Calculated properties

According to PBEsol, ScTaC2 in R-3m (on the lattice of YTaC2) has a phonon-limited resistivity at 300 K of 42.7 μΩ cm.
According to PET-OMAD-S (machine-learned potential), stannite Cu2CdSnS4 in I-42m (-1.2% uniaxial strain along [001]) (remark: without LO-TO splitting) has a highest zone-center phonon of 337 cm⁻¹.
At the AM05 level, CsNa2Bi in Fm-3m shows a volume of 34.4 Å³ per atom.
According to WC, RbAuSe2 in P4/mbm has a volume of 28.4 Å³ per atom.
According to PBEsol, Mg2ZnCdIn2 in P-4m2 has a volume of 22.9 Å³ per atom.
According to PET-OMat-S (machine-learned potential), trigonal YIn<sub>2</sub>S<sub>3</sub> in P-3m1 has a formation energy of -1.04 eV per atom.
According to PET-OMat-S (machine-learned potential), tetragonal Zr<sub>2</sub>Ti<sub>2</sub>GeSi in P4mm (under biaxial strain of +2% in the (001) plane) has an energy relative to the unstrained cell of 10.45 meV/atom and a mean in-plane stress, positive in tension of 4.587 GPa.
At the r2SCAN level, orthorhombic InAlB<sub>2</sub>P<sub>4</sub> in Pmm2 (remark: doubtful) shows a hole mass (harmonic mean over directions) of 0.396 m_e.